DFT results

crystal, case, functional, remark, molecular adsorption energy (negative if bound) [eV]
clean tungsten (110) surface, "H2O adsorbed on a full inhibitor layer of pyrrole (bound by pyrrole → C4H4N* + ½ H2; 4.7 per nm²), slab cell with a surface area of 1.48 nm²", optB88-vdW//r²SCAN+rVV10, r2SCAN+rVV10 missed its lab check on layers' densities and losses, -0.47
a-SiO2 slab with 4.1 surface OH per nm², "TiI4 adsorbed on a full inhibitor layer of (dimethylamino)trimethylsilane (bound by SiMe3(NMe2) + H* → SiC3H9* + C2H7N; 2.8 per nm²), slab cell with a surface area of 1.45 nm²", r²SCAN+rVV10, not checked against measurements; one patch of a glass that a learned potential made; the slab has a lower form, -0.47